Computed values

DFT (r2SCAN) run on beta-aluminium titanate in #63, (011) surface plane finished: E_vac − E_VBM = 7.19 eV
r2SCAN+rVV10 run on Ca3NBr3 in #11, (001) surface plane finished: E_vac − E_VBM = 5.74 eV
DFT (r2SCAN) run on Ba4FeNbO8 in #65, (100) surface plane finished: E_vac − E_VBM = 2.55 eV
r2SCAN+rVV10 run on palmierite-type Ba3Nb2O8, (01-15) surface plane finished: E_vac − E_VBM = 6.27 eV
DFT (r2SCAN) run on trirutile zinc antimonate, (110) surface plane finished: E_vac − E_VBM = 7.60 eV
DFT (r2SCAN) run on CaCd3O4 in #65, (201) surface plane finished: E_vac − E_VBM = 4.61 eV
r2SCAN+rVV10 run on NbS3-I in P-1, (001) surface finished: E_vac − E_VBM = 5.08 eV
DFT (r2SCAN) run on half-Heusler ZrRhBi, (110) surface plane finished: E_vac − E_VBM = 4.00 eV
r2SCAN+U run on YMoO3 in Pnma, (121) surface finished: E_vac − E_VBM = 4.38 eV
DFT (r2SCAN) run on Tl2LaBr5 in #62, (101) surface plane finished: E_vac − E_VBM = 6.45 eV
r2SCAN+rVV10 run on Bi2O3 in P-421c, (101) surface finished: E_vac − E_VBM = 4.98 eV
r2SCAN+rVV10 run on Pb2PtO4 in Pbam, (110) surface finished: E_vac − E_VBM = 3.80 eV
DFT (r2SCAN) run on K2S3O6 in Pnma, (011) surface finished: E_vac − E_VBM = 5.60 eV
DFT (r2SCAN) run on Ca2PF in R-3m, (10-17) surface finished: E_vac − E_VBM = 3.90 eV
r2SCAN+rVV10 run on Cd5Te4Se in #82, (210) surface plane finished: E_vac − E_VBM = 5.58 eV
DFT (r2SCAN) run on antifluorite potassium monoxide in #225, (111) surface plane finished: E_vac − E_VBM = 2.03 eV